Computed values

Q: What does r2SCAN meta-GGA give for GaRu₄Zr₃ (space group P4/mmm)?
A: The reflectivity at 450 nm is 51 %, the reflectivity at 550 nm is 51 %, the reflectivity at 633 nm is 51 % and the reflectivity at 650 nm is 51 %.